[PBEsol] rock salt CeN (remark: without LO-TO splitting): top optical phonon = 315 cm-1
[GW (G0W0@r2SCAN)] tetragonal MnNa2SiSe4 [P-4], +0.5% (100) biaxial strain: calculated band gap = 3.2 eV
[r2SCAN] rhombohedral ordered Si0.2Ge0.8 [R-3m]: hole mass (harmonic mean over directions) = 0.081 m_e
[vdW-DF-cx] Sn4S6SeTe [P3m1], on the lattice of Zr4S6SeTe: density of states within about 0.4 eV of the Fermi level = 0.171 states/eV per atom
[HISS] trigonal InAu2PdCo [P3m1], +2% uniaxial strain parallel to [0001]: net moment = 0.0 μB/atom
[HSE06+BSE] triclinic CH6N3O4Re [P-1], under an applied pressure of 6 GPa: binding energy of the lowest direct exciton = 1.329 eV, energy of the lowest bright exciton = 3.415 eV, reflectance at 589 nm = 10.18 %, refractive index at 589 nm = 1.937
[r2SCAN] orthorhombic ordered Hf0.2Ti0.8N [Immm], +0.5% uniaxial strain parallel to [010]: density of states within about 0.2 eV of the Fermi level = 0.402 states/eV per atom, energy relative to the unstrained cell = 0.439 meV/atom, uniaxial stress, positive in tension = 2.731 GPa
[r2SCAN] tetragonal LaSi2 [I41/amd], lattice fixed to that of YSi2: density of states within about 0.2 eV of the Fermi level = 0.436 states/eV per atom
[mBEEF] hexagonal InTi4As3 [P63/mmc], +3% biaxial (11-20) strain at constant perpendicular cell length: density of states within about 0.4 eV of the Fermi level = 0.712 states/eV per atom
[OFR2] tetragonal AgBaPO4 [P-42c]: median energy of the optical transitions = 9.699 eV, energy relative to the I-4 order = 58.25 meV/atom
[r2SCAN] rhombohedral GaCu2Pd4Y [R-3m]: density of states within about 0.2 eV of the Fermi level = 0.422 states/eV per atom
[PET-OMat-S (machine-learned potential)] orthorhombic PtIrRuMo3 [Amm2], +1.2% uniaxial strain parallel to [001]: volume = 15 Å³/atom
[PBEsol] orthorhombic FeY2C [Immm], -1% (001) biaxial strain: density of states within about 0.2 eV of the Fermi level = 0.787 states/eV per atom, mean Fermi velocity = 3.059 10⁵ m/s, spin polarisation near the Fermi level = 7.36 %, largest spin moment on one atom = 0.785 μB, energy relative to the unstrained cell = 2.819 meV/atom, mean in-plane stress, positive in tension = -2.271 GPa
[r2SCAN] monoclinic C4H4As8 [P21/c], under an applied pressure of 16 GPa: volume = 13 Å³/atom
[PBEsol+D3] rhombohedral PbLa2SrO6 [R-3]: hole mass (harmonic mean over directions) = 1.150 m_e
[LDA (VWN)+U] MnAs2O6 [P-31m], spins parallel: largest spin moment on one atom = 4.552 μB
[r2SCAN] rhombohedral GaAlAu2O4 [R-3m]: energy of formation = -1.7 eV/atom
[MS0] rhombohedral SnAg6 [R-3m] (remark: doubtful: it includes the strain energy of another functional's geometry): energy of formation = 0.0 eV/atom
[r2SCAN+D3(BJ)] monoclinic AuF3 [C2/m], lattice fixed to that of CuF3 (remark: doubtful: a missing or small moment may come from starting with too little spin, or none): calculated band gap = 0.0 eV
[MS1] cubic GaW4Te4Se4 [F-43m]: volume = 23 Å³/atom
[revTPSS] hexagonal AuTi4AsC2 [P-6m2] (remark: doubtful: it includes the strain energy of another functional's geometry): energy of formation = -0.9 eV/atom
[LDA] monoclinic ordered WS0.75Se1.25 [Pm], +0.8% (001) biaxial strain: calculated band gap = 0.9 eV
[r2SCAN] orthorhombic Al5Fe6Mn [Cmmm]: net moment = 1.0 μB/atom
[TASK] LiAlSe2 [Fdd2]: median energy of the optical transitions = 8.234 eV